First-principles data

| crystal | case | theory | remark | result |
|---|---|---|---|---|
| aminated monoclinic HfO2(001), with 3.8 bridging NH2 and 3.8 bridging OH per nm² | reaction N-H* + MoCl5 → N-MoCl4* + HCl, 1.06 nm² cell | HSE06-D3(BJ)//r2SCAN+rVV10 | r2SCAN+rVV10 missed its lab check on barriers; other bonds change too; the slab has a lower form | transition-state energy (relative to the separated reactants) -1.38 eV |
| a-SiO2 with a surface OH coverage of 4.1 per nm² | reaction O-[C3H9Si]* + Co(iPr-amd)2 → O-Co(iPr-amd)* + [C3H9Si]iPr-amd (Co(iPr-amd)2 = bis(N,N'-diisopropylacetamidinato)cobalt) at a full inhibitor layer of (dimethylamino)trimethylsilane (bound by SiMe3(NMe2) + H* → SiC3H9* + C2H7N; 2.8 per nm²), less one molecule per cell,, A = 1.45 nm² per cell | rev-vdW-DF2//r2SCAN+rVV10 | not checked against measurements; a higher saddle may lie on the way; an unconfirmed saddle; one patch of a glass that a learned potential made; the slab has a lower form | transition-state energy (relative to the separated reactants) 2.83 eV; activation barrier (from the adsorbed state) 3.58 eV |
| W(110) (clean surface) | reaction MoCl5 → MoCl5* (between the inhibitors) at a full inhibitor layer of FC6H4NH2 (bound by FC6H4NH2 → C6H5NF* + ½ H2; 2.7 per nm²), A = 1.48 nm² per cell | optB88-vdW//r2SCAN+rVV10 | not checked against measurements; the inhibitors move aside, over an unknown barrier; the top may be a constrained point on the way into the layer | transition-state energy (relative to the separated reactants) 0.46 eV |
| Cu(100) (clean surface) | reaction Ru(tmm)(CO)3 → Ru(tmm)(CO)2* + CO* (Ru(tmm)(CO)3 = tricarbonyl(trimethylenemethane)ruthenium) at a full inhibitor layer of butanethiol (bound by BuSH → C4H9S* + ½ H2; 5.9 per nm²), A = 1.01 nm² per cell | rev-vdW-DF2//r2SCAN+rVV10 | not checked against measurements; a higher saddle may lie on the way; a surface atom is drawn up, over an unknown barrier; an unconfirmed saddle | transition-state energy (relative to the separated reactants) 2.65 eV; activation barrier (from the adsorbed state) 2.95 eV; shift of the transition-state energy by the inhibitor (inhibited less uninhibited surface, each at its best site) 3.15 eV |
| pristine (100) surface of TiN | reaction NiCp2 → Ni(C5H5)* + C5H5* (NiCp2 = bis(cyclopentadienyl)nickel), A = 1.16 nm² per cell | rev-vdW-DF2//r2SCAN+rVV10 | r2SCAN+rVV10 missed its lab check on barriers; from a constrained structure, not a true saddle | transition-state energy (relative to the separated reactants) -1.51 eV |
| bare Ru(0001) | reaction [C7H7N]H* + Ru(EtCp)2 → [C7H7N]Ru(EtCp)* + EtCpH (Ru(EtCp)2 = bis(ethylcyclopentadienyl)ruthenium) at a full inhibitor layer of p-toluidine (bound by toluidine → C7H8N* + ½ H2; 1.9 per nm²), 1.57 nm² cell | rev-vdW-DF2//r2SCAN+rVV10 | not checked against measurements | transition-state energy (relative to the separated reactants) 2.16 eV; activation barrier (from the adsorbed state) 2.91 eV; reaction energy (from the separated reactants to the adsorbed products) 2.07 eV; reaction energy (from the separated reactants to the separated products) 1.70 eV |